DFT results

1. V<sub>2</sub>Ni<sub>3</sub> (Cmcm, no. 63): PET-OMat-S (machine-learned potential) incompressibility 192 GPa
2. Ba<sub>4</sub>CuAgAu<sub>2</sub>O<sub>8</sub> (I4/mmm, no. 139), under 2.5 GPa pressure: r²SCAN change in cell volume -3.130 %
3. Ge2STe (R3m), -0.75% biaxial strain in the (0001) plane: PBEsol softest optical mode frequency at q = 0 (negative if unstable) 62.40 cm⁻¹
4. Cu2Mo2O7 (P-1): HSE06 softest optical mode frequency at q = 0 (negative if unstable) 36.41 cm⁻¹
5. YbBiO<sub>4</sub> (I4<sub>1</sub>/amd, no. 141): PBEsol m<sub>e</sub>* 0.17 m_0
6. SnPt<sub>3</sub>S<sub>8</sub> (C2/m, no. 12): MACE-MPA-0 (machine-learned potential) (remark: doubtful: it includes the strain energy of another functional's geometry) ΔE<sub>f</sub> -0.3 eV/atom
7. Mg<sub>2</sub>YTaO<sub>6</sub> (R3, no. 146): HSEsol theoretical E<sub>g</sub>^dir 6.028 eV
8. CoNi<sub>6</sub>Sb (P4/mmm, no. 123): r²SCAN net spin moment 0.6 μB per atom